We ran RPBE ΔSCF on r2SCAN+rVV10 geometries on a C atom (in C2H5; bonded to 3 H and C) of the adsorbed product of the step ZnEt2 → ZnEt* + Et* on bare Cu(110) (coverage 0.93 per nm²) (remark: not checked against measurements; the product may have lower forms) and found that its core-level C 1s binding-energy shift (relative to C bonded to 3 H and C in gaseous ZnEt2, after adding the adsorbate-free surface's work function) is -1.84 eV.